Formula, Symmetry, System, Functional, Remark, Result
triclinic FeCuBr₃I, "P1, No. 1", -, BEEF-vdW, -, largest atomic spin magnetic moment 3.546 Bohr magnetons
Ce2Ni2Sn, Immm, "(010) surface, 11.5 Å film", PBEsol, -, N(E) within ~0.2 eV of EF 2.135 states/eV per atom; spin polarization around the Fermi energy 43.48 %; largest atomic spin magnetic moment 0.596 Bohr magnetons
Sr5Al6, P-6m2, "neutral Sr vacancy (5-fold site), 33-atom cell, Al-rich", PET-OMAD-S (machine-learned potential), -, formation energy E_f 1.67 eV
tetragonal uranium iridium silicide UIrSi₃(100), "I4mm, No. 107", 8.2 Å thick film, MACE-MPA-0 (machine-learned potential), -, γ_surf 1.49 J m-2
cubic V₃Ni intermetallic, "Pm3̄n, No. 223", "Bi dopant on a vanadium site (Bi_V), 1 out of 24", N12, -, N(E) within ~0.4 eV of EF 1.316 states/eV per atom
orthorhombic Ba₂AuCu intermetallic, "Amm2, No. 38", -, r²SCAN, -, lattice parameter a 4.653 Å; b lattice parameter 4.619 Å; unit-cell parameter c 12.37 Å
rhombohedral Sr₂PdAl intermetallic, "R3m, No. 160", "(112̄0) facet, 8.7 Å thick film", PBEsol, doubtful, N(E) within ~0.2 eV of EF 0.888 states/eV per atom
orthorhombic palladium telluride Pd₃Te₂(110), "Cmcm, No. 63", 7.4 Å thick film, r²SCAN, -, N(E) within ~0.2 eV of EF 0.391 states/eV per atom